DFT results

Crystal; Space group; System; Theory; Remark; Result
orthorhombic PtNiCa(011) surface; Imma; outermost layer half a plane of Pt, subsurface Ca; r2SCAN; -; vacuum work function 2.91 eV
orthorhombic dicalcium stannide; Pnma; Sb_Sn, under the most favorable growth conditions for the defect; r²SCAN with HSE06 band edges; further charges may be stable; "energy of formation for net charge +1 with the electron chemical potential at the VBM -0.11 eV; energy of formation for net charge 0 with the electron chemical potential at the VBM 0.28 eV"
tetragonal CuPt3La2Si4(001) surface; P-4m2; outermost layer half a plane of La, subsurface Pt; r2SCAN; -; vacuum work function 2.17 eV
C36H34N2NiO6; P-1; (01-1) surface, ending in H over H (out of C2OH), H, CH, H, H (out of CH2), C2H (out of C3H2), C (out of CN), N (out of CN), CH (out of C3H2), CH (out of CH2), H, C, C2O (out of C2OH) and 3 H; r²SCAN+rVV10; -; surface energy γ 0.14 J/m^2